Computed values

Formula & Space group & Method & Remark & E$_f$ [eV/atom] \\
\hline
Al3 Ru1 Zr2 & R$\bar{3}$m & r2SCAN & - & -0.67 \\
MgCdHgS3 & P-4m2 & PET-OMAD-S (machine-learned potential) & - & -0.74 \\
Al4 Au1 Pd2 & Cmmm & vdW-DF3-opt1 & doubtful: it includes the strain energy of another functional's geometry & -0.62 \\
Ir1 La1 Zn1 & P$\bar{6}$m2 & r2SCAN & - & -0.61 \\
Nb1 Ru1 Si1 & I4mm & optB88-vdW & - & -0.44 \\
Ca1 Mg2 O6 W1 & R3 & r²SCAN+D3(BJ) & - & -2.87 \\
Ba2MgInAl6 & C222 & MS2 & - & -0.30 \\
SrCa2Zn & P4/mmm & LDA & - & -0.10 \\
Bi1 Br5 Cd1 Cl1 In1 & P1 & rev-vdW-DF2 & doubtful: it includes the strain energy of another functional's geometry & -1.00 \\
KMgRhCl6 & P312 & PBEsol & - & -1.42 \\
Cs1 Li2 Rb1 Se2 & P4mm & PBEsol & - & -1.20 \\
Cd2 Hg1 S4 Zn1 & P$\bar{4}$2m & PBEsol & - & -0.57 \\